{"formula": "niobium triselenide (NbSe3)", "sg": "P21/m", "xc": "r2SCAN+rVV10", "center-to-center distance between adjacent layers in the bulk [Å]": 9.28, "min. interlayer contact length [Å]": 3.81}
{"formula": "Pu3CeBr8", "sg": "C2/m", "xc": "r2SCAN+rVV10", "center-to-center distance between adjacent layers in the bulk [Å]": 6.53, "min. interlayer contact length [Å]": 3.87}
{"formula": "PaSeBr", "sg": "Pmmn", "xc": "r2SCAN+rVV10", "center-to-center distance between adjacent layers in the bulk [Å]": 8.33, "min. interlayer contact length [Å]": 3.87}
{"formula": "C14H12Ag2N2O4", "sg": "C2/c", "xc": "r2SCAN+rVV10", "center-to-center distance between adjacent layers in the bulk [Å]": 10.87, "min. interlayer contact length [Å]": 2.23}
{"formula": "Ni2IrSe6", "sg": "C2/m", "xc": "r2SCAN+rVV10", "center-to-center distance between adjacent layers in the bulk [Å]": 5.00, "min. interlayer contact length [Å]": 3.25}
{"formula": "Ta3SIBr6", "sg": "P3m1", "xc": "r2SCAN+rVV10", "center-to-center distance between adjacent layers in the bulk [Å]": 6.37, "min. interlayer contact length [Å]": 3.59}
{"formula": "VAgP2S6", "sg": "P2/c", "xc": "r2SCAN+rVV10", "center-to-center distance between adjacent layers in the bulk [Å]": 6.48, "min. interlayer contact length [Å]": 3.62}
{"formula": "MgGeF4", "sg": "C2", "xc": "r2SCAN+rVV10", "center-to-center distance between adjacent layers in the bulk [Å]": 6.30, "min. interlayer contact length [Å]": 2.84}